Simulation summary

We ran HSE06-D3(BJ)//r2SCAN+rVV10 with a ωB97M-V cluster correction on the reaction CH3(g) + H* → CH4(g) (abstraction by a radical) at a surface Si atom on 2×1-reconstructed silicon (001) surface passivated with hydrogen (lateral cell size 2.36 nm²) (remark: r2SCAN+rVV10 missed its lab check on barriers) and found that its forward barrier from the adsorbed state is 0.21 eV, its barrier height measured from the separated reactants is 0.06 eV, its reverse barrier from the adsorbed products is 1.43 eV and its overall energy barrier including desorption (largest rise from any state to a subsequent one) is 0.21 eV. We ran HSE06 on r2SCAN geometries on an In atom (bonded to 5 O; 3.90 Å from the defect) at an O vacancy holding two H (charge +2; as one H on metal and a hydroxyl; the missing O was bonded to 2 In and 1 Zn; nearest metals Zn at 1.9 Å, In at 2.0 Å, In at 2.0 Å, In at 3.2 Å and Zn at 3.9 Å) in amorphous In-Zn oxide (In:Zn = 1:2) (remark: such values missed their lab check, which had only other elements; a learned potential made the glass) and found that its ¹¹⁵In nuclear quadrupole coupling constant (C_Q) is 151 MHz. We ran DD-PBE0 on HSE06 geometries on a pair made of Y at the Al position and O at the N position in wurtzite aluminium nitride (P6_3mc, #186) (charge 0, spin 1/2, about C1 symmetry, nucleus: Al with 3 N at 1.90 to 1.92 Å and 1 O at 2.01 Å, with the most spin) (remark: this charge is never the stable one; the isotropic part lacks core polarization) and found that its isotropic hyperfine parameter a for ²⁷Al is 226 MHz and its axial part b of the aluminum-27 hyperfine interaction (A∥ = A_iso + 2b) is 20.3 MHz. When the recoil ejection of HfF from the surface of F-substituted a-HfO2 that started with 6.7 OH per nm², with 1.7 F per nm² replacing OH (single trajectory, 17.91 eV kick to the whole HfF group along the outward normal (5 Hf-O surface bonds, Hf 3.22 Å below the topmost atom), 1.19 nm² cell at 0 K, fragment taken as the kicked atoms with the ligands they carried, less any lost on the way) is calculated with r2SCAN molecular dynamics (remark: may be off, as the trajectory didn't conserve energy well; a learned potential made the glass), the total on-site magnetic moment of the departing fragment's atoms at 133.3 fs is 0.00 μ_B, the total on-site magnetic moment of the departing fragment's atoms at 164.43 fs is 0.00 μ_B, the total on-site magnetic moment of the departing fragment's atoms at 198.84 fs is 0.00 μ_B, the total on-site magnetic moment of the departing fragment's atoms at 236.04 fs is 0.00 μ_B, the total on-site magnetic moment of the departing fragment's atoms at 272.04 fs is 0.00 μ_B and the total on-site magnetic moment of the departing fragment's atoms at 305.04 fs is 0.00 μ_B. When an In atom (with a share of the trapped electrons; neighbours O at 2.21, 2.25, 2.26 and 2.28 Å; nearest metal In at 2.83 Å; 1.59 Å from the defect) at an O vacancy with one H 3.5 Å away (charge -1; as H on metal; the missing O was bonded to 3 In and 1 Ga; the metals nearest to the vacant site are In at 1.6 Å, In at 1.8 Å, In at 2.2 Å, Zn at 3.5 Å and Ga at 3.6 Å) in amorphous InGaZnO4 is calculated with HSE06 on r2SCAN geometries (remark: such values missed their lab check, which had only other elements; a learned potential made the glass; metals trap two of the electrons, and in HSE06 such forms are almost never as stable as charge +1), the ¹¹⁵In nuclear quadrupole coupling constant (C_Q) is -216 MHz and the η (EFG) is 0.47. When thermal ALD of HfSi on Si-terminated HfSi(210) (axes b < c < a) from Hf(CH3O)(MeCp)2(CH3), then SiH2I2 (doses: 10 Pa for 2 s then 100 Pa for 10 s, with 5 s purges) is calculated with a mean-field microkinetic model on optB88-vdW//rev-vdW-DF2 (worse than guessing on published processes) (remark: this model missed its lab check; the model has no sink for the precursor's carbon, so any that stays limits growth; no growth of HfSi, with solid SiC favoured; that may be false, as this functional puts deposition too far uphill), the net Hf loading per cycle at T = 400 °C is 0.00 atoms/nm² and the net Si loading per cycle at T = 400 °C is 0.00 atoms/nm². We ran r2SCAN on HSE06 geometries on a pair made of Y at the Hf position and N at the O position in hafnium zirconate (Pc, #7) (polar orthorhombic phase, Hf and Zr in alternate (001) planes, charge +3, spin 1/2, on the O site with 2 Hf and 1 Zr at a mean 2.11 Å, about C1 symmetry, nucleus: O with 1 N at 1.33 Å, 2 Zr at 2.24 to 2.27 Å and 1 Hf at 2.70 Å, 1.33 Å from the atom with the most spin) and found that its ¹⁷O quadrupole coupling constant is -11.5 MHz and its spin density integrated over the atom's Voronoi cell is 0.206 electrons. When an O atom (bonded to 2 In and 1 Zn; 2.76 Å from the defect) at interstitial H (charge -1; as a hydroxyl; nearest metals Zn at 2.5 Å, Zn at 2.5 Å, Zn at 2.7 Å, Ga at 2.8 Å and In at 3.1 Å) in a-InGaZnO (In:Ga:Zn = 1:1:2) is calculated with r2SCAN meta-GGA (remark: such values missed their lab check; a learned potential made the glass; it may ionize in a larger cell; metals trap two of the electrons, and in HSE06 such forms are almost never as stable as charge +1; includes a lasting rearrangement of the glass), the ¹⁷O C_Q is 4.08 MHz and the η (EFG) is 0.24. We ran HSE06 on r2SCAN geometries on an O atom (bonded to 2 In, 1 Ga and 1 Zn at 2.07 to 2.16 Å) in a-InGaZnO (In:Ga:Zn = 3:2:1) (quenched structure 3, no defects) (remark: such values missed their lab check; a learned potential made the glass) and found that its ¹⁷O C_Q is 2.71 MHz. We ran r2SCAN meta-GGA on Zr at the coincidence interface of Mo(110) with β-Si3N4(0001) (one solute atom per 1.05 nm², matched at 15:2 surface cells, rotated by 19.5°, Si3N4 strained by 3.6% and 1.5%) (remark: not checked against measurements; an idealized interface, with no sites tried inside the Si3N4; the fracture surfaces are metastable) and found that its surface segregation energy, substitutional solute in bulk Mo to the Mo fracture surface, negative if bound is -1.12 eV. We ran optB88-vdW//rev-vdW-DF2 on the SiH3Cl* → SiH2Cl* + H* step on Co/Si-terminated CoSi(100) carrying 1.3 preadsorbed N,N'-diisopropylacetamidinate (iPr-amd) ligands per nm² (1.56 nm² cell, iPr-amd: N,N'-diisopropylacetamidinate) (remark: the same calculation in rev-vdW-DF2 missed its lab check on clean surfaces' barriers; the clean surface's value is doubtful; the clean surface's cell may differ in width) and found that its transition-state energy relative to that on the clean surface, both referenced to the gas phase is -0.21 eV. When the reaction Ni* + 2 F* + 2 HBr(g) → Ni vacancy + NiBr2(g) + 2 HF(g) at a top Ni atom (originally bonded to 5 F) on NiF2(110) (A = 1.20 nm² per surface cell) is calculated with r2SCAN+rVV10 (remark: this method missed its lab check on which materials etch), the overall energy of reaction per atom etched is 4.18 eV.